DFT results

C3 Si4 Sn3 [Cm, monoclinic]; LAK; density of states N(E) averaged over approximately E_F ± 0.4 eV: 0.152 states/eV per atom
MnMo5Ru2C4N4 [P-3m1], far pair; DFT-r2SCAN; density of states N(E) averaged over approximately E_F ± 0.4 eV: 0.562 states/eV per atom
ScZrAl [I4mm], Hf substituting for Zr, 1 in 9; r2SCAN+SOC; density of states N(E) averaged over approximately E_F ± 0.4 eV: 0.759 states/eV per atom
Ge2 La1 Mg1 Rh1 [I-4m2, tetragonal], Sr_La center, 1 out of 5; DFT-PBEsol; density of states N(E) averaged over approximately E_F ± 0.4 eV: 0.549 states/eV per atom
beta-Mn-type Pd3Ag2S, neutral Ag_Pd center, 24-atom host supercell; SCAN; density of states N(E) averaged over approximately E_F ± 0.4 eV: 0.315 states/eV per atom
Mg3Y3PtPd2 [P31m], neutral Pt-on-Y antisite, 54-atom cell; MS1; density of states N(E) averaged over approximately E_F ± 0.4 eV: 0.641 states/eV per atom
Si1 Zr8 [I4/mmm, tetragonal]; MS-B86bl; density of states N(E) averaged over approximately E_F ± 0.4 eV: 1.127 states/eV per atom
C2 N5 Nb2 W5 [P-6m2, hexagonal], Zr_W center (site 1 of 3), 20% Zr doping; MGGAC; density of states N(E) averaged over approximately E_F ± 0.4 eV: 0.278 states/eV per atom